Simulation summary

rhombohedral In<sub>5</sub>Bi (space group R-3m, no. 166) was studied in PBE, where its enthalpy of formation equals 0.06 eV/atom.

Within GFN1-xTB (tight binding), orthorhombic W<sub>3</sub>MoSe<sub>8</sub> (space group Imm2, no. 44) (+1.6% biaxial strain parallel to (010), zero out-of-plane strain) is found to have an elastic strain energy of 5.712 meV per atom and an average in-plane stress (tensile positive) of 2.904 GPa.